Q: What does HSE06 give for the (Mg_{Zr} + Ca_{Zr}) complex in monoclinic zirconium dioxide in P2₁/c?
A: The net spin moment (charge -4) is 0 μB.

Q: What does r2SCAN+rVV10 give for BiKP₂S₇ (0 1 0) in P2₁/c (outermost layer S, subsurface KS)?
A: The theoretical gap at face is 2.51 eV.

Task: estimate the r2SCAN+rVV10 with HSE06 band edges result for Ca vacancy in CaZn2Sb2 in P-3m1 (in the growth that favours it most).
Answer: formation energy with Fermi level in mid gap -0.03 eV

Task: estimate the r2SCAN with HSE06 band edges result for the Al_{Be} defect in BeMgSe₂ in I4̄2d (in the growth that favours it most) (remark: further charges may be stable).
Answer: formation energy with Fermi level at valence band top (charge +1) -2.01 eV and formation energy with Fermi level at valence band top (charge -1) 4.80 eV

Q: What does r2SCAN with HSE06 band edges give for the Oᵢ defect in Al₂O₇Si₂ in C2/c?
A: The zero phonon line (hole capture at charge -2) is 3.91 eV, the relaxation energy (hole capture at charge -2) is 2.04 eV, the emission peak if radiative (hole capture at charge -2) is 1.87 eV and the emission width at 300 K (hole capture at charge -2) is 0.83 eV.

Task: estimate the r2SCAN result for the (010) surface of Ti3AlC in Cmcm (ending in 2 Al over 2 Ti).
Answer: work function 4.2 eV

Task: estimate the r2SCAN result for InO₆Sr₂Ta (1 1 1̄) in C2/m (outermost layer Sr₁.₅O₁.₅ (out of Sr₂O₂), subsurface O, from the bulk band edges).
Answer: ionization potential 4.6 eV

Q: What does r2SCAN with HSE06 band edges give for the Sᵢ defect in sinnerite (As₄Cu₆S₉) (remark: further charges may be stable)?
A: The transition level above valence band (0/-2) is 0.77 eV and the transition level below conduction band (0/-2) is 0.34 eV.

Task: estimate the r2SCAN result for the (111) surface of Zr4Pd2O in Fd-3m (ending in 3 Zr over ZrO3 and, on the other side, ending in 3 Pd over 3 Zr).
Answer: mean surface energy 1.82 J/m² and mean tensile surface stress averaged over directions 3.3 N/m

Task: estimate the HSE06 result for AgAlCd₂Te₄ (1 1 0) in I4̄2m (outermost layer Te, subsurface 2 Cd, from the bulk band edges).
Answer: ionization potential 5.8 eV

Task: estimate the r2SCAN+rVV10 result for NbS₃SeW in Pm.
Answer: exfoliation energy 24.3 meV/Å², exfoliation energy 76 meV/atom, exfoliation energy from a better stacking 24.7 meV/Å², layer states at Fermi level 0.39 per eV per atom and layer step in vacuum level 0.26 eV

Task: estimate the r2SCAN result for Cᵢ diffusion in zircon-type ZrSiO₄ (4+ charge state) (remark: this method missed its lab check).
Answer: migration barrier (along [0 0 1]) 2.14 eV